When TiIr2Ga (space group I4/mmm) is calculated with MACE-MPA-0 (machine-learned potential), the C44 is 92.54 GPa, the Hill-averaged Poisson ratio is 0.327, the aggregate compressional wave velocity VP is 5.072 km/s, the aggregate shear-wave velocity VS is 2.573 km/s and the θD from the mean sound velocity is 351.7 K.
When Mg₄IrCuGe₂ (space group P6̄m2) is calculated with MACE-MPA-0 (machine-learned potential), the C44 is 40.05 GPa, the Hill-averaged Poisson ratio is 0.278, the aggregate compressional wave velocity VP is 4.762 km/s, the aggregate shear-wave velocity VS is 2.640 km/s and the θD from the mean sound velocity is 337.0 K.
When Cd₇HgTe₈ (space group P3m1) is calculated with PET-MAD-S 1.6 (machine-learned potential), the C44 is 11.08 GPa, the Hill-averaged Poisson ratio is 0.342, the aggregate compressional wave velocity VP is 3.083 km/s, the aggregate shear-wave velocity VS is 1.509 km/s and the θD from the mean sound velocity is 153.9 K.
We ran BEEF-vdW on In2PSb (space group I-42d) and found that its C44 is 30.43 GPa, its Hill-averaged Poisson ratio is 0.275, its empirically estimated Vickers hardness is 3.509 GPa, its aggregate compressional wave velocity VP is 3.860 km/s, its aggregate shear-wave velocity VS is 2.152 km/s and its θD from the mean sound velocity is 225.6 K.
We ran MACE-MPA-0+D3(BJ) (machine-learned potential) on CsNbS₂ (space group P6̄m2) and found that its C44 is 40.55 GPa, its Hill-averaged Poisson ratio is 0.264, its aggregate compressional wave velocity VP is 5.349 km/s, its aggregate shear-wave velocity VS is 3.027 km/s and its θD from the mean sound velocity is 356.8 K.
We ran PET-OMat-S (machine-learned potential) on MgLaNi₂Ge₂ (space group P3̄m1) and found that its C44 is 48.35 GPa, its Hill-averaged Poisson ratio is 0.278, its aggregate compressional wave velocity VP is 4.850 km/s, its aggregate shear-wave velocity VS is 2.688 km/s and its θD from the mean sound velocity is 341.0 K.
We ran MACE-MPA-0 (machine-learned potential) on Pt6Ge2Si (space group P-62m) and found that its C44 is 42.53 GPa, its Hill-averaged Poisson ratio is 0.423, its aggregate compressional wave velocity VP is 3.897 km/s, its aggregate shear-wave velocity VS is 1.423 km/s and its θD from the mean sound velocity is 193.5 K.
When ZrTaIr6 (space group P4/mmm) is calculated with PET-MAD-S 1.6 (machine-learned potential), the C44 is 218.7 GPa, the Hill-averaged Poisson ratio is 0.207, the aggregate compressional wave velocity VP is 5.039 km/s, the aggregate shear-wave velocity VS is 3.063 km/s and the θD from the mean sound velocity is 407.1 K.